Simulation summary

Compound & Symmetry & Method & θD^el [K] \\
\hline
Y2Nb3C4 & C2/m & PET-OMAD-S (machine-learned potential) & 528.0 \\
HfTiAg2 & P4mm & GGA-PBEsol & 301.1 \\